{"compound": "Si₂=N• dangling bond with added H near the polar-face Si3N4/GaN interface", "system": "GaN(000-1)/a-Si3N4, N face, interface 2, distance 1.8 Å into a-Si3N4", "method": "r2SCAN", "remark": "one site in one model; this method missed its lab check", "nitrogen-hydrogen bond length, charge state 0 [Å]": 1.028, "harmonic N-H bond-stretching frequency, q = 0 [cm-1]": 3339, "anharmonic N–H stretch-mode frequency at charge state 0 [cm-1]": 3176, "harmonic ν̃(N–D) for defect charge 0 [cm-1]": 2440, "N-D stretch frequency including anharmonicity, defect charge 0 [cm-1]": 2353}